DFT results

r²SCAN+rVV10 run on B8Ba4MnO24Ti3 (R-3c, no. 167) finished: volume = 11.8 Å³/atom
r²SCAN+rVV10 run on TaNF2 (P4/nmm) finished: energy of formation = -2.42 eV/atom
r²SCAN+rVV10 run on InMn2Te5Ti (P21/m, no. 11) (remark: the magnetic order is undecided) finished: largest atomic moment = 4.30 μB, magnetisation = 0.46 T, size of the spin polarisation at Fermi level = 67 %, lead of parallel spins over the best other order = 1 meV per magnetic atom
r²SCAN with spin-orbit coupling, self-consistent run on Co7Fe (P-6m2, no. 187) finished: self-consistent anisotropy constant K in r2SCAN = -2.72 MJ/m³, self-consistent anisotropy energy per magnetic atom in r2SCAN = -0.184 meV
r2SCAN meta-GGA run on Mg3MoN4 (P1, no. 1) finished: shear modulus = 112 GPa, Young's modulus = 271 GPa
r²SCAN+rVV10 run on BeCdSe2 (I-42d, no. 122) finished: energy of formation = -0.81 eV/atom
r2SCAN meta-GGA run on Ni3O14Sr9 (Pmmm, no. 47) finished: shear modulus = 61 GPa, Young's modulus = 156 GPa
r2SCAN meta-GGA run on ordered Mg0.5Zn0.5O (Pmc21, no. 26) finished: energy of formation = -2.25 eV/atom
r2SCAN meta-GGA run on B6Fe6Ru3UY2 (R-3m, no. 166) finished: volume = 11.8 Å³/atom
r2SCAN meta-GGA run on Al2Be2Co2Rh3 (I4/mmm, no. 139) finished: energy of formation = -0.69 eV/atom
r2SCAN meta-GGA run on ScGaN2 (R-3m) finished: volume = 10.4 Å³/atom
r2SCAN meta-GGA run on N5SrVZr2 (I4/mcm, no. 140) finished: volume = 12.2 Å³/atom
r2SCAN meta-GGA run on N4NiWZr (P1, no. 1) finished: energy of formation = -0.72 eV/atom
r²SCAN+rVV10 run on GeS3Sn (C2/m, no. 12), (001) surface plane finished: surface energy = 0.09 J/m2
r²SCAN+U run on Ca2O4V (Cmce, no. 64) finished: bulk modulus = 155 GPa
r²SCAN+rVV10 run on Cs2CuGaI6 (Imm2) finished: net moment = 0.00 μB/atom
DFT (PBEsol) run on Nb5O18Sr7 (P21/c, no. 14) finished: net moment = 0.00 μB/atom
r²SCAN+rVV10 run on Bi2Se5 (P-3) finished: energy of formation = -0.28 eV/atom
r2SCAN meta-GGA run on CHf2 (Fd-3m, no. 227) finished: volume = 16.4 Å³/atom
r2SCAN meta-GGA run on C2Ti3 MXene (P63/mmc, no. 194) finished: density = 4.53 g/cm³, energy above competing phases = 89 meV/atom, cohesive energy = 6.67 eV/atom, states at Fermi level = 0.27 per eV per atom
r²SCAN+U+rVV10 run on Fe6Ni2O15Te2 (R32, no. 155) finished: density = 5.35 g/cm³, energy above competing phases = 33 meV/atom
r²SCAN+rVV10 run on BiLa2S5 (P21, no. 4) finished: calculated least direct gap = 0.97 eV
r²SCAN+rVV10 run on O2SZn3 (P21, no. 4) finished: net moment = 0.00 μB/atom
r²SCANh run on As2LaLi3 (P63mc, no. 186) finished: net moment = 0.00 μB/atom